Calculated properties

HISS gives a neutral Ni-on-Cu antisite in LaYNiCu [Amm2] (24-atom cell) a density of states within about 0.4 eV of the Fermi level of 0.633 states/eV per atom.